Calculated properties

crystal & case & theory & remark & result \\
\hline
NH$_{3}$-facilitated water attack on cluster-modeled TiO$_{2}$ (Ti(OH)$_{3}$-OTi(OH)$_{3}$) with Ti-O bond rupture in an aqueous medium & 3 further explicit waters, etchant at 1 mol/L, hydrolysis & ωB97M-V/SMD//B3LYP-D4 & this method missed its lab check; includes the metal's uptake of water; the metal may hold too few waters; forms with a further bridge, which can be much lower, were left out & Gibbs energy of the transition state relative to the separated reactants (Ti-O breaks, 25 °C) 23.2 kJ/mol \\
Si–Cl bond-breaking reaction of Si(SiH$_{3}$)$_{3}$–Cl, a cluster model for Si following halogen-based etching, with OH⁻(aq) & 6 further explicit waters, etchant at 1 mol/L, direct path with no adduct & ωB97M-V/C-PCM//B3LYP-D4 & this method missed its lab check; no saddle was found, so a constrained structure stands in for it & Gibbs energy of the transition state relative to the separated reactants (Si-O forms, Si-Cl breaks and H transfer, 25 °C) 32.0 kJ/mol \\
NH$_{3}$-facilitated water attack on cluster-modeled Ta$_{2}$O$_{5}$ (TaO(OH)$_{2}$-OTaO(OH)$_{2}$) with Ta-O bond rupture in an aqueous medium & 3 further explicit waters, etchant at 1 mol/L, hydrolysis & LC-ωPBE-D3(BJ)/SMD//B3LYP-D4 & this method missed its lab check; no saddle was found, so a constrained structure stands in for it; includes the metal's uptake of water; the metal may hold too few waters; forms with a further bridge, which can be much lower, were left out & Gibbs energy of the transition state relative to the separated reactants (Ta-O breaks, 25 °C) -59.7 kJ/mol \\
the aqueous cleavage of the Zr-N bond of Zr(OH)3-NH2 (a cluster model of the oxidised surface of a nitride of Zr) by acid hydrolysis with H3O⁺ & 3 further explicit waters, etchant at 1 mol/L, hydrolysis & ωB97M-V/SMD//B3LYP-D4 & this method missed its lab check; includes the metal's uptake of water; the metal may hold too few waters & Gibbs energy of the transition state relative to the separated reactants (Zr-N breaks and H transfer, 25 °C) -78.5 kJ/mol; Gibbs energy of the product complex relative to the separated reactants (25 °C) -134.2 kJ/mol \\
oxidation of the Si–H bond in the silicon cluster model Si(SiH$_{3}$)$_{3}$–H by aqueous HOCl & 3 further explicit waters, etchant at 1 mol/L, one-step oxidation & ωB97M-V/SMD//B3LYP-D4 & this method missed its lab check & Gibbs energy of the transition state relative to the separated reactants (Si-O forms, H-O forms, Si-H breaks, O-Cl breaks and H transfer, 25 °C) 142.3 kJ/mol \\